Computed values

Formula  Symmetry  System  Functional  Remark  Result
C  Fd-3m  interstitial Fe, neutral, 2 unpaired electrons  r²SCAN  -  on-site force constant of Fe (softest direction) 39.9 eV/Å²; on-site force constant of Fe (intermediate direction) 48.2 eV/Å²; on-site force constant of Fe (stiffest direction) 69.8 eV/Å²
zinc-blende GeSi  F-43m  Fe on Ge's site, ordered model, charge -1, 1 unpaired electron  HSE  rough, as its electronic state depends on the k-points  on-site force constant of Fe (softest direction) 10.4 eV/Å²; on-site force constant of Fe (intermediate direction) 10.4 eV/Å²; on-site force constant of Fe (stiffest direction) 12.3 eV/Å²
bixbyite In2O3  Ia-3  interstitial Fe, charge +3, 5 unpaired electrons  GGA-PBEsol  rough, as an atom is too loosely held to be harmonic  on-site force constant of Fe (softest direction) 12.4 eV/Å²; on-site force constant of Fe (intermediate direction) 12.4 eV/Å²; on-site force constant of Fe (stiffest direction) 13.5 eV/Å²
4H-SiC  P63mc  Fe on Si's site, 4H polytype, hexagonal (h) Si site, neutral  GGA-PBEsol  from a small supercell, whose images affect the defect strongly  on-site force constant of Fe (softest direction) 21.8 eV/Å²; on-site force constant of Fe (intermediate direction) 21.8 eV/Å²; on-site force constant of Fe (stiffest direction) 22.2 eV/Å²
cubic boron arsenide  F-43m, No. 216  iron substitutional on boron (Fe_{B}), charge state +1  GGA-PBEsol  from a small supercell, whose images affect the defect strongly  on-site force constant of Fe (in any direction) 20.8 eV/Å²